With PET-OMat-S (machine-learned potential), we obtain for MgCu2-type ScNi2 a Voigt–Reuss–Hill shear modulus of 64.89 GPa, an E_Hill of 169.1 GPa, a c11 of 207.9 GPa, a c12 of 110.6 GPa, a c44 of 78.71 GPa and a Poisson's ratio (Voigt–Reuss–Hill average) of 0.303.
Calculations on Co3Fe [Pm-3m] with PET-OMat-S (machine-learned potential) yield a Voigt–Reuss–Hill shear modulus of 76.09 GPa, an E_Hill of 200.4 GPa, a c11 of 234.8 GPa, a c12 of 156.7 GPa and a c44 of 118.7 GPa.